When orthorhombic CsLiNpO3 (Cmcm, no. 63) is calculated with r2SCAN, the electron effective mass m* is 3.70 m_e.